formula	symmetry	system	functional	remark	result	expt.
Sr2TiVO6	P4/mmm	+2.25% shear strain between [100] and [001]	DFT-r2SCAN	-	mean nearest-neighbour distance 2.089 Å; minimum distance from Sr to its nearest neighbors 2.708 Å; maximum distance from Sr to its first-shell neighbors 2.783 Å	-
Mg3Ag13	P4mm	-3% biaxial strain in the (001) plane, other dimensions held	DFT-PBEsol	-	mean nearest-neighbour distance 2.791 Å; minimum distance from Mg to its nearest neighbors 2.791 Å; maximum distance from Mg to its first-shell neighbors 2.860 Å	-
FeNi2B3	C2/m	+1.5% shear strain between [100] and [010]	DFT-PBE	-	mean nearest-neighbour distance 1.957 Å; minimum distance from Fe to its nearest neighbors 2.115 Å; maximum distance from Fe to its first-shell neighbors 2.155 Å	-
TiPtP2Cl2	P2/m	on the lattice of ZrPtP2Cl2	DFT-r2SCAN	-	mean nearest-neighbour distance 2.326 Å; mean distance d_avg of the 6 nearest atoms from the Ti site 2.593 Å	-
LaTaCoAu	Amm2	on the lattice of LaHfCoAu	DFT-PBEsol	-	mean nearest-neighbour distance 2.596 Å; mean distance d_avg of the 7 nearest atoms from the Ta site 2.869 Å	-
wurtzite InAs	P63mc	-	DFT-PBEsol	-	mean nearest-neighbour distance 2.629 Å; lattice parameter along the a axis 4.288 Å; c 7.048 Å; mean distance d_avg of the 4 nearest atoms from the In site 2.631 Å	a = 4.274 Å (wurtzite)
Mg3CdZn2Se6	P3m1	on the lattice of Mg3CdZn2S6	DFT-PBEsol	-	mean nearest-neighbour distance 2.396 Å; mean distance d_avg of the 4 nearest atoms from the Se site 2.420 Å	-
Pd4GeSi3	Pm	+2% uniaxial strain along [100], other dimensions held	DFT-PBE	-	mean nearest-neighbour distance 2.484 Å; minimum distance from Ge to its nearest neighbors 2.551 Å; maximum distance from Ge to its first-shell neighbors 2.892 Å	-
Hf3CoPd2Ge3	Amm2	+2.25% shear strain between [010] and [100]	DFT-PBE	-	mean nearest-neighbour distance 2.562 Å; minimum distance from Co to its nearest neighbors 2.434 Å; maximum distance from Co to its first-shell neighbors 2.437 Å	-
HfTiO4	P-421m	+6.75% shear strain between [100] and [001]	DFT-PBE	-	mean nearest-neighbour distance 1.972 Å; minimum distance from Ti to its nearest neighbors 1.910 Å; maximum distance from Ti to its first-shell neighbors 2.117 Å	-
InSbS3	-	nanosheet, on the lattice of BiSbS3	DFT-PBEsol	-	mean nearest-neighbour distance 2.648 Å; geometric thickness (center to center of the outermost atoms) 5.983 Å; mean distance d_avg of the 6 nearest atoms from the In site 2.691 Å	-
LaPt5	P6/mmm	+5.4% shear strain between [1-100] and [11-20]	DFT-r2SCAN	-	mean nearest-neighbour distance 2.738 Å; minimum distance from Pt to its nearest neighbors 2.648 Å; maximum distance from Pt to its first-shell neighbors 2.775 Å	-
Ti2S3Se	P3m1	on the lattice of Mo2S3Se	PBE+D3(BJ)	-	mean nearest-neighbour distance 2.411 Å; mean distance d_avg of the 6 nearest atoms from the Ti site 2.427 Å	-
Sc2Ru3Pd3C2	P-4m2	on the lattice of Sc2Ru3Ni3C2	DFT-PBE	-	mean nearest-neighbour distance 2.151 Å; mean distance d_avg of the 2 nearest atoms from the Pd site 1.995 Å	-
KNaZn2F6	Fm-3m	+3% uniaxial strain along [001], other dimensions held	DFT-PBE	-	mean nearest-neighbour distance 2.230 Å; minimum distance from K to its nearest neighbors 2.897 Å; maximum distance from K to its first-shell neighbors 2.940 Å	-
RuAgO3	Fd-3m	+1.5% uniaxial strain along [111], other dimensions held	DFT (LDA)	-	mean nearest-neighbour distance 2.017 Å; minimum distance from Ru to its nearest neighbors 1.901 Å; maximum distance from Ru to its first-shell neighbors 1.916 Å	-
Ag2PdSn	Pm	-3% uniaxial strain along [001], other dimensions held	DFT-PBEsol	-	mean nearest-neighbour distance 2.781 Å; minimum distance from Sn to its nearest neighbors 2.752 Å; maximum distance from Sn to its first-shell neighbors 3.087 Å	-
BaSrHf2O6	Fm-3m	on the lattice of BaSrTi2O6	DFT-PBE	-	mean nearest-neighbour distance 2.157 Å; mean distance d_avg of the 6 nearest atoms from the Hf site 1.992 Å	-
HfWN2	P-6m2	-2.4% uniaxial strain along [0001], other dimensions held	DFT-PBE	-	mean nearest-neighbour distance 2.180 Å; minimum distance from N to its nearest neighbors 2.145 Å; maximum distance from N to its first-shell neighbors 2.584 Å	-
TiTa2V5C4	P3m1	-4.5% biaxial strain in the (0001) plane, other dimensions held	DFT-PBEsol	-	mean nearest-neighbour distance 2.003 Å; minimum distance from Ti to its nearest neighbors 2.056 Å; maximum distance from Ti to its first-shell neighbors 2.056 Å	-
NaZnAs	P4/nmm	+2.25% biaxial strain in the (001) plane, other dimensions held	DFT-PBEsol	-	mean nearest-neighbour distance 2.751 Å; minimum distance from As to its nearest neighbors 2.592 Å; maximum distance from As to its first-shell neighbors 2.592 Å	-
Ge2SeTe	-	sheet	rev-vdW-DF2	doubtful	mean nearest-neighbour distance 2.653 Å	-
NiBNP	P-6m2	on the lattice of FeBNP	rev-vdW-DF2	-	mean nearest-neighbour distance 1.820 Å; mean distance d_avg of the 3 nearest atoms from the Ni site 1.820 Å	-
Ge3Si3N8	Imm2	-4.5% uniaxial strain along [100], other dimensions held	DFT-PBE	-	mean nearest-neighbour distance 1.840 Å; minimum distance from Ge to its nearest neighbors 1.828 Å; maximum distance from Ge to its first-shell neighbors 2.006 Å	-